{"compound": "Sm4Mg13Ni4Cd3", "space_group": "P2/m", "method": "r2SCAN", "remark": "4f moments left out", "net magnetic moment [μB/atom]": 0.00}
{"compound": "PaTcP", "space_group": "P63/mmc", "method": "PBEsol", "net magnetic moment [μB/atom]": 0.00}
{"compound": "AgNi3O2F6", "space_group": "P-3m1", "method": "r2SCAN", "remark": "the magnetic order is undecided", "net magnetic moment [μB/atom]": 0.08}
{"compound": "BaCrSe3", "space_group": "P21/c", "method": "r2SCAN+rVV10", "remark": "the magnetic order is undecided", "net magnetic moment [μB/atom]": 0.60}
{"compound": "KAlSi3O8", "space_group": "P3", "method": "r2SCAN", "net magnetic moment [μB/atom]": 0.00}
{"compound": "MgNi2Ga2Bi", "space_group": "P-3m1", "method": "r2SCAN", "net magnetic moment [μB/atom]": 0.00}
{"compound": "Ag2NiO2", "space_group": "C2/m", "method": "r2SCAN+rVV10", "remark": "the magnetic order is undecided", "net magnetic moment [μB/atom]": 0.00}
{"compound": "Ho2MgO4", "space_group": "C2/m", "method": "r2SCAN", "remark": "4f moments left out", "net magnetic moment [μB/atom]": 0.00}
{"compound": "BaTi(AsO4)2", "space_group": "C2/m", "method": "r2SCANh", "net magnetic moment [μB/atom]": 0.00}
{"compound": "MgPdAs", "space_group": "Pnma", "method": "r2SCAN", "net magnetic moment [μB/atom]": 0.00}
{"compound": "Y7ScO12", "space_group": "Pa-3", "method": "r2SCAN", "net magnetic moment [μB/atom]": 0.00}
{"compound": "RbCrHfF7", "space_group": "Cm", "method": "r2SCAN+U", "net magnetic moment [μB/atom]": 0.00}
{"compound": "ScZnAl", "space_group": "P-62m", "method": "r2SCAN", "net magnetic moment [μB/atom]": 0.00}
{"compound": "Cs2P3", "space_group": "Fmmm", "method": "r2SCAN+rVV10", "net magnetic moment [μB/atom]": 0.00}
{"compound": "GdPtAl", "space_group": "Pnma", "method": "r2SCAN", "net magnetic moment [μB/atom]": 0.00}
{"compound": "Cs2GeRnF6", "space_group": "I4/mmm", "method": "r2SCAN+rVV10", "net magnetic moment [μB/atom]": 0.00}